[r2SCAN] ScHfCo6B4 (space group Pmmm, #47): K_0 = 252 GPa
[r2SCAN] Ba2PtO2 (space group I4/mmm, #139): K_0 = 79 GPa
[r2SCAN] V13S27 (space group P-1, #2): K_0 = 32 GPa
[r2SCAN+rVV10] CuHg2AlTe4 (space group I-4, #82): K_0 = 50 GPa
[r2SCAN] HfCu2P2 (space group P-3m1, #164): K_0 = 140 GPa
[r2SCAN] VAl12 (space group P63/m, #176): K_0 = 94 GPa
[r2SCAN] RbScZr2O6 (space group P-31m, #162): K_0 = 56 GPa
[r2SCAN] KLi6Ti8B24 (space group P6/mmm, #191): K_0 = 91 GPa
[r2SCAN] SrCa2SnTe4 (space group Fmm2, #42): K_0 = 34 GPa
[r2SCAN] InTi4N3 (space group P63/mmc, #194): K_0 = 203 GPa
[r2SCAN] ScZr4N5 (space group I4/m, #87): K_0 = 255 GPa
[r2SCAN] Dy10TiSi9O34 (space group Cm, #8): K_0 = 146 GPa
[r2SCAN] Hf3Au4Sn4 (space group Pmn21, #31): K_0 = 92 GPa
[r2SCAN+rVV10] K3Al5Te8 (space group C2): K_0 = 21 GPa
[r2SCAN] CsSr2LaRu4Ir4Si4As4 (space group P4mm, #99): K_0 = 85 GPa
[r2SCAN+rVV10] Ba2PtGe2Si (space group Pmm2): K_0 = 60 GPa
[r2SCAN] Y7TiIr16O48 (space group P31m, #157): K_0 = 177 GPa
[r2SCAN] Eu2Pt2O7 (space group Fd-3m, #227): K_0 = 195 GPa
[r2SCAN] ScTi2Mo2Tc2 (space group R-3m): K_0 = 174 GPa
[r2SCAN] ScTaC2 (space group R-3m, #166): K_0 = 244 GPa
[r2SCAN] Na3Ti14N18 (space group C2/m, #12): K_0 = 224 GPa
[r2SCAN] WMo2Al (space group Fm-3m, #225): K_0 = 238 GPa
[r2SCAN+rVV10] CsHf2Ti4GaSi9Te2 (space group P-4m2, #115): K_0 = 98 GPa
[r2SCAN] ordered Ba0.5Sr0.5Pd2Si2 (space group P4/mmm, #123): K_0 = 64 GPa